First-principles data

We ran r2SCAN+rVV10 on rescaled rev-vdW-DF2 geometries on diffusion of subsurface N toward the Mo(111) surface (3 N adatoms per cell (5.8 per nm²), the least tightly bound one going from its lowest-energy absorbed state 2.15–4.3 Å deep to the lowest-energy one up to 2.15 Å deep, the rest staying on the surface) (remark: not checked against measurements) and found that its overall barrier (without zero-point energy) is 1.38 eV. We ran HSE06-D3(BJ)//r2SCAN+rVV10 on the ligand transfer F* + In(CH3)3 → CH3* + InF(CH3)2, which hands CH3 to a top Zn atom (originally bonded to 4 F and 1 O) on fluorinated wurtzite ZnO(10-10), with 11.9 F per nm² (1.34 nm² cell) (remark: r2SCAN+rVV10 missed its lab check on barriers; a higher saddle may lie on the way; a more strongly bound state lies off this path; the barrier may be largely the molecule's release from another site; the surface is metastable, as it has a lower form) and found that its overall barrier (largest rise from any state to a later one, desorption included) is 1.55 eV. We ran rev-vdW-DF2//r2SCAN+rVV10 on the reaction O-H* + SiMe3(OMe) → O-SiMe3* + MeOH (first ligand exchange) on hydroxylated m-HfO2(-111), OH_t = 2.3 nm⁻² and OH_br = 2.3 nm⁻² (t = terminal, br = bridging) (1.31 nm² simulation cell) (remark: r2SCAN+rVV10 missed its lab check on barriers; the barrier may be largely the molecule's release from another site; the path ends above the lowest product, and the step's own rise may be far lower; the saddle covers only part of the step) and found that its overall barrier (largest rise from any state to a later one, desorption included) is 1.17 eV. We ran RPBE on rescaled rev-vdW-DF2 geometries on outdiffusion of fluorine at the ZrSi2(021) surface with Si termination (axes c < a < b, the most weakly bound atom of an adsorbed layer of 9.8 F atoms/nm² (6 per cell), with the others left on the surface, from its most stable site up to 2.58 Å deep to that on the surface) (remark: not checked against measurements; metastable, as a structure with a displaced host atom lies lower; a whole plane shifted sideways, so it may depend on the slab's size; a lower minimum on the inner side makes the barrier from there higher; the saddle leads to a state with another adatom moved) and found that its overall barrier (without zero-point energy) is 1.05 eV.